rev-vdW-DF2 run on bare WC(0001), ending in W, ordered monolayer of the carboxylic acid C11H5F17O2 (R-COOH → RCOO* + ½ H2, R = 1H,1H,2H,2H-perfluorodecyl), 3.42 molecules per nm², 1 per cell (remark: this kind of calculation missed its lab check; a carboxylate has bent over, and binds through its carbon too) finished: monolayer thickness (from the uncoated surface's top atom to the molecules', not counting H) = 13.4 Å
optB88-vdW//rev-vdW-DF2 run on CH3CH2OH adsorbed on Rh(111) precovered with 1.9 (EtCp) per nm², 1.57 nm² cell (remark: the same calculation in rev-vdW-DF2 missed its lab check on clean surfaces; the clean surface's cell may differ in width; it binds differently on the clean surface) finished: change in adsorption energy from the clean surface (positive if weaker) = 0.14 eV